Computed values

F-43m CdSe(100) on P4/nmm NdSF(001) by r2SCAN+rVV10 → work of interfacial separation 0.34 J m-2, closest atomic contact across the interface 2.76 Å, interface dipole (ID) 0.42 eV